Calculations on monoclinic (P21/c) Hf0.5Zr0.5O2 with Ba on 3.12% of the cation sites and compensating vacancies on 1.56% of the O sites (clamped to the polar phase's (111) plane at +2% biaxial strain, in its own lowest orientation, one quasi-random Zr16Hf15BaO63 cell) with r²SCAN+rVV10 (remark: not checked against measurements) yield a relative energy (polar Pca2_1 film = 0) of -8.6 meV per formula unit. With RPBE on rescaled r²SCAN geometries, we obtain for He trapped at a vacancy of Al in tetragonal TiAl (titanium aluminide) in P4/mmm (He next to 5 Ti and 7 Al, one Ti atom moved from its own site to a site of Al, including the vacancy's formation, He taken from He gas, removed Al referred to the pure element) (remark: not checked against measurements; run without spin, though r2SCAN would give the crystal moments) a dissolution energy neglecting zero-point vibrations of 4.04 eV and an impurity solution energy after r2SCAN zero-point correction of 4.10 eV. Calculations on one impact of a neutral 50 eV Ar atom on α-quartz SiO2(0001) with 9.7 geminal silanols per nm², after 6.3 exchanges per nm² of OH for F (incident along the normal, on a line that passes 0.42 Å from F at the top and 1.70 Å from H 0.1 Å below the top, slab at 0 K, depths below the host's highest atom, negative above it) with r²SCAN molecular dynamics (remark: the total energy wasn't well conserved; one trajectory, not a mean) yield a kinetic energy of the substrate at t = 0.8 fs of 0.00 eV, a kinetic energy of the substrate at t = 5 fs of 0.00 eV, a kinetic energy of the substrate at t = 9.2 fs of 0.04 eV, a kinetic energy of the substrate at t = 13.5 fs of 2.01 eV, a kinetic energy of the substrate at t = 16.2 fs of 9.00 eV and a kinetic energy of the substrate at t = 20.2 fs of 22.00 eV. With hybrid DFT (HSE06), we obtain for the F-decorated V_O near the interface between Al2O3 and cation-terminated In0.5Ga0.5As(001) (0.1 Å into the In0.5Ga0.5As from interface 1, the upper cation-terminated (001) face of In0.5Ga0.5As against Al2O3) (remark: one site in one model; shallow levels aren't counted; includes a wider rearrangement of the stack) a stable charge from the valence band maximum to the conduction band minimum of In0.5Ga0.5As of 1 e. Calculations on Ni(EtCp)2 adsorbed on Al/Ni-terminated NiAl(110) precovered with 11.0 H per nm² (1.64 nm² cell) with RPBE//rev-vdW-DF2 (remark: the same calculation in rev-vdW-DF2 missed its lab check on clean surfaces) yield an adsorption energy (negative values indicate binding) of 0.27 eV and an E_ads − E_ads(clean surface), positive if weaker of 0.10 eV. With optB88-vdW//rev-vdW-DF2, we obtain for CHOH adsorbed on the Rh(211) surface precovered with 5.6 × 10^14 Cl atoms/cm² (1.07 nm² cell) (remark: the same calculation in rev-vdW-DF2 missed its lab check on clean surfaces) a formation energy relative to CH4(g), H2O(g) and H2(g) of 1.18 eV. Calculations on a Ti atom (bonded to 6 N at 2.01 to 2.26 Å; bonded to the added N; in the electrode's outer plane) at N on O's site (2.1 Å into the amorphous Al2O3 from the electrode's outer plane) in a stack of non-crystalline Al2O3 confined between the (001) faces of two TiN electrodes with r²SCAN ΔSCF (remark: atoms' shifts narrowly missed their lab check; one small model of the interface; the stack has a lower, rebuilt form) yield a Fermi-level-referenced Ti 2p3/2 binding energy (calibrated with one measured line) of 455.49 eV and a Ti 2p XPS chemical shift from the mean line of the electrode interior in the defect-free stack of 0.31 eV. With r²SCAN+rVV10, we obtain for SiMe3(NMe2) adsorbed on fluorinated rutile GeO2(110), with 5.6 terminal F and 5.6 bridging F per nm² (coverage 0.93 per nm², intact) (remark: the gap nearly closes, so it's sensitive to the cell and method) a dispersion component of the adsorption energy from the nonlocal correlation functional of -0.41 eV. Calculations on a defect pair of Al-site Y and Al-site Ge in α-alumina in R-3c (charge 0, spin 1/2, about C3 symmetry, nucleus: Al with 6 O at 1.84 to 1.99 Å, 3.49 Å from the atom with the most spin, mean of 3 alike) with hybrid DFT (HSE06) (remark: this charge is never the stable one; the isotropic part lacks core polarization) yield an isotropic ²⁷Al HFCC of 4.33 MHz and a ²⁷Al anisotropic hyperfine constant b (A∥ = a + 2b) of 0.75 MHz. With LAK on r²SCAN geometries, we obtain for an O atom (bonded to 1 In and 3 Zn; 3.73 Å from the defect) at interstitial H (charge -1; as a hydroxyl; nearest metals Zn at 2.3 Å, Zn at 2.7 Å, Zn at 2.7 Å, Ga at 2.8 Å and In at 2.8 Å) in a-InGaZnO (In:Ga:Zn = 1:1:4) (remark: such values missed their lab check; a learned potential made the glass; metals trap two of the electrons, and in HSE06 such forms are almost never as stable as charge +1; includes a lasting rearrangement of the glass) a ¹⁷O NMR quadrupolar coupling parameter C_Q of -2.80 MHz. With ωB97M-V/SMD//B3LYP-D4, we obtain for the aqueous etch step in which OH⁻ breaks the Si-O bond of the SiH(CH3)2-OSiH3 cluster (a model for a silylated oxide or low-k layer) (3 further explicit waters, etchant at 1 mol/L, associative path) (remark: this method missed its lab check; the change with temperature is unreliable) a maximum Gibbs energy rise from the reactants or any minimum to a later transition state at 80 °C of 66.1 kJ/mol and a base-10 logarithm of the per-bond Eyring rate in s⁻¹ at 80 °C and an etchant concentration of 1 mol L⁻¹ of 3.1. With optB88-vdW//rev-vdW-DF2, we obtain for the reaction Ti(N(CH3)2)3(Cp)* → Ti(CH3NCH2)(N(CH3)2)2(Cp)* + H* on Si-terminated TiSi(210) (axes b < c < a) (remark: this method puts whole depositions too far uphill) a ΔE_r (each adsorbed species calculated separately) of 0.14 eV.